| Crystal | Case | Theory | Remark | Result |
|---|---|---|---|---|
| cubic diamond (carbon) | Ge-vacancy complex (V_C–Ge_C), total magnetic moment 1 μB for q = +1 and 2 μB for q = 0 | hybrid DFT (HSE06) | such energies were too low in their lab check | vertical emission energy if radiative (electron capture at charge +1) 4.85 eV; vertical photoionization energy (electron release from charge 0) 4.98 eV; vertical emission energy if radiative (hole capture at charge 0) 0.31 eV; vertical photoionization energy (hole release from charge +1) 0.44 eV |
| gas-phase ion-pair formation e⁻ + Ti(OiPr) → Ti⁺ + OiPr⁻ + e⁻ | - | B2GP-PLYP-D3(BJ)//ωB97X-D3(BJ) | not checked against measurements; a ground state's spin is unsure | thermochemical threshold energy at 0 K 8.98 eV |